First-principles data

With r²SCAN, we obtain for high tridymite (SiO₂) (+0.75% shear strain between [11-20] and [0001]) an electron band mass of 0.60 m_0. Experiment gives SiO2 (amorphous) an electron mass of 0.5 m_e (film, tunnelling effective mass, thermally grown thin oxide, Fowler-Nordheim tunnelling). Calculations on Sr₄SeTe₃ (Cmmm) (-2.4% uniaxial strain along [100]) with BLYP+D3 (remark: doubtful) yield an electron band mass of 0.33 m_0. Calculations on InSbSe₂ (R3m) with optB88-vdW yield an electron band mass of 0.22 m_0. Calculations on C₁₀H₂₀MgO₁₂ (P1̄) (at 0.5 GPa) with r²SCAN yield an electron band mass of 2.03 m_0. Calculations on CF₄ phase II (at 2 GPa) with HSE06+D3 yield an electron band mass of 0.64 m_0. Calculations on BeZn₂SeTe₂ (P3m1) with PBEsol+U yield an electron band mass of 0.13 m_0. Calculations on Ag₂MgI₄ (Cmmm) with optB88-vdW yield an electron band mass of 0.26 m_0. Calculations on Al₈PAs₅Sb₂ (R3m) (+1% biaxial strain in the (11-20) plane, other dimensions held) with r²SCAN (remark: doubtful) yield an electron band mass of 0.35 m_0. With TASK, we obtain for MgAg₂GeS₄ (I4̄2m) an electron band mass of 0.34 m_0. With LDA, we obtain for PbS₂O₈ (C2/m) (remark: doubtful: it relaxed to a cell whose proportions differ from the given one's by over 8%) an electron band mass of 1.27 m_0. With rVV10, we obtain for C₆Al₂Cl₁₀N₂S₄ (P1̄) (-1% uniaxial strain along [001]) (remark: doubtful) an electron band mass of 1.79 m_0. Calculations on double perovskite Sr₂AlTaO₆ (Fm3̄m) (+1.5% biaxial strain in the (110) plane) with mBJ yield an electron band mass of 1.02 m_0.